{"formula": "4H-SiC", "sg": "P6_3mc", "case": "Mg–Be defect pair (Mg_Si–Be_Si), 4H polytype, charge 0, spin 1, on the hexagonal site of Si and the hexagonal site of Si, about C1 symmetry, nucleus: C with 3 Si at 1.85 to 1.86 Å and 1 Mg at 2.16 Å, 3.39 Å from the atom with the most spin", "xc": "HSE06", "remark": "may be spin-contaminated", "¹³C isotropic hyperfine parameter a_iso [MHz]": 22.2, "dipolar part of the ¹³C hyperfine interaction, (A∥ − A_iso)/2 [MHz]": 17.3, "integrated spin magnetization in the atom's Voronoi volume [electrons]": 0.372, "PAW-sphere s spin population of the atom [electrons]": 0.013, "net p-electron spin within the atom's projector augmented-wave sphere [electrons]": 0.205}
{"formula": "C", "sg": "Fd-3m", "case": "Be on C's site, charge 0, spin 1, about Cs symmetry, nucleus: C with 3 C at 1.49 to 1.52 Å and 1 Be at 1.64 Å, 2.74 Å from the atom with the most spin", "xc": "DD-PBE0 on HSE06 geometries", "¹³C isotropic hyperfine parameter a_iso [MHz]": 16.2, "dipolar part of the ¹³C hyperfine interaction, (A∥ − A_iso)/2 [MHz]": 9.37, "integrated spin magnetization in the atom's Voronoi volume [electrons]": 0.149}